First-principles data

| Crystal | System | Functional | Remark | Result |
|---|---|---|---|---|
| gaseous nBuSH | name: 1-butanethiol | PBE0-D3(BJ)//ωB97X-D3(BJ) | not checked against measurements; the ion is at best metastable | adiabatic electron affinity (optimised anion fragmented but still loosely held together) -0.58 eV; VDE of the anion (dissociated into weakly bound fragments) 2.39 eV |
| gaseous SbH(NHMe) | name: hydrido(methylamido)antimony | ωB97M-V//ωB97X-D3(BJ) | not checked against measurements | EA (adiabatic) 1.10 eV |
| gaseous BCl3(PMe3) | name: trichloro(trimethylphosphine)boron | B2GP-PLYP-D3(BJ)//ωB97X-D3(BJ) | not checked against measurements; the ion is at best metastable; a dipole-bound anion wouldn't show in this basis | adiabatic electron affinity (optimised anion fragmented but still loosely held together) -0.61 eV |
| gaseous CH2 | name: methylene | r2SCAN-D4//ωB97X-D3(BJ) | this method's mean absolute error is over its lab check's limit | EA (adiabatic) 0.53 eV |
| gaseous SiF3(OMe) | name: trifluoro(methoxy)silane | CCSD(T)//ωB97X-D3(BJ) | not checked against measurements; the ion is at best metastable | EA (adiabatic) -0.85 eV; anion VDE 1.67 eV |
| gaseous SeH(SiH3) | name: hydrido(silyl)selenium | ωB97M-V//ωB97X-D3(BJ) | not checked against measurements; the ion is at best metastable | EA (adiabatic) -0.29 eV; anion VDE 1.31 eV |
| gaseous TiCpF2 | name: (cyclopentadienyl)difluorotitanium | r2SCAN-D4//ωB97X-D3(BJ) | not checked against measurements; a ground state's spin is unsure | EA (adiabatic) 0.53 eV; anion VDE 0.92 eV |
| gaseous B(SMe)3 | name: tris(methanethiolato)borane | B2GP-PLYP-D3(BJ)//ωB97X-D3(BJ) | not checked against measurements; the ion is at best metastable | EA (adiabatic) -0.36 eV; anion VDE 0.78 eV |
| gaseous NbF2Cl | name: chlorodifluoroniobium | r2SCAN-D4//ωB97X-D3(BJ) | not checked against measurements; a ground state's spin is unsure | EA (adiabatic) 1.27 eV; anion VDE 1.81 eV |
| gaseous CdH2 | name: cadmium dihydride | ωB97M-V//ωB97X-D3(BJ) | not checked against measurements; the ion is at best metastable | EA (adiabatic) -0.22 eV; anion VDE 0.24 eV |
| gaseous Li(OH) | name: hydroxolithium | PBE0-D3(BJ)//ωB97X-D3(BJ) | not checked against measurements; more diffuse functions might bind the anion more | EA (adiabatic) 0.32 eV; anion VDE 0.32 eV |
| gaseous SiCpF3 | name: (cyclopentadienyl)trifluorosilane | B2GP-PLYP-D3(BJ)//ωB97X-D3(BJ) | not checked against measurements; the ion is at best metastable | EA (adiabatic) -0.32 eV; anion VDE 2.08 eV |
| gaseous GeF3(PMe3) | name: trifluoro(trimethylphosphine)germanium | ωB97M-V//ωB97X-D3(BJ) | not checked against measurements | adiabatic electron affinity (optimised anion fragmented but still loosely held together) 3.36 eV |
| gaseous Hf(CF3)(OMe)3 | name: trimethoxo(trifluoromethyl)hafnium | PBE0-D3(BJ)//ωB97X-D3(BJ) | not checked against measurements; the ion is at best metastable; a dipole-bound anion wouldn't show in this basis | EA (adiabatic) -0.01 eV |
| gaseous SO2F2 | name: sulfuryl fluoride | CCSD(T)//ωB97X-D3(BJ) | - | EA (adiabatic) 1.11 eV |
| gaseous IrI4 | name: iridium tetraiodide | r2SCAN-D4//ωB97X-D3(BJ) | not checked against measurements; a ground state's spin is unsure | EA (adiabatic) 3.69 eV |
| gaseous PH(NHMe) | name: hydrido(methylamido)phosphorus | ωB97M-V//ωB97X-D3(BJ) | not checked against measurements | EA (adiabatic) 0.65 eV |
| gaseous WOF3(AsH3) | name: (arsine)trifluorooxotungsten | ωB97M-V//ωB97X-D3(BJ) | not checked against measurements; a ground state's spin is unsure | EA (adiabatic) 1.29 eV |
| gaseous MoCp2(OMe)2 | name: bis(cyclopentadienyl)dimethoxomolybdenum | B2GP-PLYP-D3(BJ)//ωB97X-D3(BJ) | not checked against measurements; a ground state's spin is unsure | adiabatic electron affinity (AEA) for forming the rearranged anion 0.38 eV; vertical electron detachment energy of the rearranged anion 1.77 eV |
| gaseous ZnEt(NEt2) | name: (diethylamido)(ethyl)zinc | r2SCAN-D4//ωB97X-D3(BJ) | not checked against measurements; the ion is at best metastable | EA (adiabatic) -0.29 eV; anion VDE 0.77 eV |
| gaseous RuCp | name: (cyclopentadienyl)ruthenium | r2SCAN-D4//ωB97X-D3(BJ) | not checked against measurements; a ground state's spin is unsure | EA (adiabatic) 0.70 eV; anion VDE 1.05 eV |
| gaseous Ta(NtBu)H2 | name: (tert-butylimido)dihydridotantalum | r2SCAN-D4//ωB97X-D3(BJ) | not checked against measurements; a ground state's spin is unsure | EA (adiabatic) 0.84 eV; anion VDE 1.20 eV |
| gaseous PH(SMe) | name: hydrido(methanethiolato)phosphorus | ωB97M-V//ωB97X-D3(BJ) | not checked against measurements | EA (adiabatic) 1.30 eV |
| gaseous Cu(acac)(N2) | name: (acetylacetonato)(dinitrogen)copper | PBE0-D3(BJ)//ωB97X-D3(BJ) | not checked against measurements; the ion is at best metastable | EA (adiabatic) -0.09 eV; anion VDE 0.53 eV |